Calculated properties

| Crystal | Symmetry | System | Functional | Result |
|---|---|---|---|---|
| Ga4Au3AgO8 | No. 166 | - | GW (G0W0 from r²SCAN) | calculated min. direct gap 1.306 eV |
| Pd8Rh | No. 139 | biaxial ε∥ = +0.75%, (001) plane | GFN1-xTB (tight binding) | volume 15.7 A^3/atom |